MS2 predicts that Ag₂Tl₂SeS (P4mm, #99) (1/1 superlattice) has a volume of 23.9 Å³/atom.